Calculated properties

1. gaseous CuH(hfac)⁻, singlet, anion of: (hexafluoroacetylacetonato)hydridocopper: ωB97X-D3(BJ) zero-point energy 1.956 eV
2. gaseous Sn(OH)(dmap)⁺, doublet, cation of: (1-dimethylamino-2-propoxo)(hydroxo)tin: ωB97X-D3(BJ) zero-point energy 5.105 eV
3. gaseous SrMe⁺, singlet, cation of: methylstrontium: ωB97X-D3(BJ) zero-point energy 0.913 eV, lowest harmonic wavenumber 478 cm-1, highest harmonic wavenumber 3075 cm-1
4. gaseous AlCl3(PH3)⁻, doublet, anion of: trichloro(phosphine)aluminium: ωB97X-D3(BJ) zero-point energy 0.764 eV, lowest harmonic wavenumber 64 cm-1, highest harmonic wavenumber 2454 cm-1
5. gaseous PdO(OH)⁻, triplet, anion of: hydroxooxopalladium: ωB97X-D3(BJ) zero-point energy 0.375 eV
6. gaseous SOF⁻, singlet, anion of: fluorooxosulfur: ωB97X-D3(BJ) zero-point energy 0.122 eV
7. gaseous BH2(OiPr), name: isopropoxyborane: ωB97X-D3(BJ) zero-point energy 3.290 eV
8. gaseous COI2⁺, doublet, cation of: diiodooxocarbon: ωB97X-D3(BJ) zero-point energy 0.231 eV
9. gaseous SiMe2(NEt2)⁻, singlet, anion of: (diethylamido)dimethylsilicon: ωB97X-D3(BJ) zero-point energy 5.750 eV
10. gaseous CoHF2⁻, quartet, anion of: difluorohydridocobalt: ωB97X-D3(BJ) zero-point energy 0.209 eV
11. gaseous GaF, name: gallium monofluoride: ωB97X-D3(BJ) zero-point energy 0.038 eV, harmonic wavenumber 620 cm-1
12. gaseous WPhCl5⁻, doublet, anion of: pentachloro(phenyl)tungsten: ωB97X-D3(BJ) zero-point energy 2.640 eV
13. gaseous Mo(PF3)5⁺, doublet, cation of: pentakis(trifluorophosphine)molybdenum: ωB97X-D3(BJ) zero-point energy 1.496 eV
14. gaseous AcOnBu, name: butyl acetate: ωB97X-D3(BJ) zero-point energy 4.802 eV
15. gaseous AsO2F⁺, doublet, cation of: fluorodioxoarsenic: ωB97X-D3(BJ) zero-point energy 0.214 eV
16. gaseous HfF4(C2H4)⁺, doublet, in loosely held pieces, cation of: (ethylene)tetrafluorohafnium: ωB97X-D3(BJ) zero-point energy 1.617 eV